First-principles data

With PBEsol, we obtain for cubic RhCuAl2 (space group Fm-3m, cubic) a density of states N(E) averaged over approximately EF ± 0.2 eV of 0.351 states/eV per atom, a mean Fermi speed of 8.470 10⁵ m/s, a G_VRH of 54.77 GPa, a VRH Young's modulus of 148.4 GPa, an elastic tensor component C11 of 196.9 GPa and an elastic tensor component C12 of 156.9 GPa. With MS2, we obtain for tetragonal HfTiLi (space group P4/nmm, tetragonal) a density of states N(E) averaged over approximately EF ± 0.2 eV of 0.912 states/eV per atom. Calculations on trigonal CoNiCuSn2 (space group P3m1, trigonal) (+2% equibiaxial strain in (11-20)) with HSE06 yield a density of states N(E) averaged over approximately EF ± 0.2 eV of 0.387 states/eV per atom, a ΔE vs. the undeformed cell of 8.342 meV per atom and a half-trace of the in-plane stress tensor (compression negative) of 4.150 GPa. With rVV10, we obtain for ScLaCuGa (space group F-43m) a density of states N(E) averaged over approximately EF ± 0.2 eV of 1.026 states/eV per atom and a mean Fermi speed of 2.003 10⁵ m/s. With PBEsol, we obtain for cubic MgLaRh4 (space group F-43m, cubic) a density of states N(E) averaged over approximately EF ± 0.2 eV of 0.954 states/eV per atom, a G_VRH of 45.83 GPa, a VRH Young's modulus of 125.4 GPa, an elastic tensor component C11 of 200.8 GPa, an elastic tensor component C12 of 137.6 GPa and an elastic tensor component C44 of 58.82 GPa. With rVV10, we obtain for HfV2S4Se2 (space group P-3m1) (on the lattice of TiV2S4Se2) a density of states N(E) averaged over approximately EF ± 0.2 eV of 0.360 states/eV per atom, a spin polarization ratio near the Fermi energy of 21.23 % and a largest atomic spin magnetic moment of 0.906 μB. Calculations on trigonal GaBNSb (space group P3m1, trigonal) (+1.2% equibiaxial strain in (0001)) with PBEsol yield a density of states N(E) averaged over approximately EF ± 0.2 eV of 0.138 states/eV per atom, a directionally averaged resistivity–mean free path product of 38.48 10⁻¹⁶ Ω m², a basal-plane ρλ of 31.09 10⁻¹⁶ Ω m², a ΔE vs. the undeformed cell of 3.621 meV per atom, a half-trace of the in-plane stress tensor (compression negative) of 3.143 GPa and a mean Fermi speed of 3.984 10⁵ m/s. With PBEsol, we obtain for rhombohedral Zr2In2N (space group R-3m, rhombohedral) a density of states N(E) averaged over approximately EF ± 0.2 eV of 0.463 states/eV per atom, a G_VRH of 55.80 GPa, a VRH Young's modulus of 143.8 GPa, an elastic tensor component C11 of 202.8 GPa, an elastic tensor component C12 of 50.82 GPa and an elastic tensor component C13 of 72.04 GPa. Calculations on trigonal Bi3Sb2Se (space group P-3m1, trigonal) with HSE06 yield a density of states N(E) averaged over approximately EF ± 0.2 eV of 0.548 states/eV per atom. Calculations on Ba2Ag2Al (space group Immm) with r2SCAN+SOC yield a density of states N(E) averaged over approximately EF ± 0.2 eV of 0.677 states/eV per atom. With vdW-DF-cx, we obtain for cubic ordered Mg0.25Cd0.75 (space group Pm-3m, cubic) (lattice fixed to that of MgIn3) a density of states N(E) averaged over approximately EF ± 0.2 eV of 0.407 states/eV per atom and a mean Fermi speed of 12.51 10⁵ m/s. With PBEsol, we obtain for YCuAl (space group P-62m) a density of states N(E) averaged over approximately EF ± 0.2 eV of 0.508 states/eV per atom.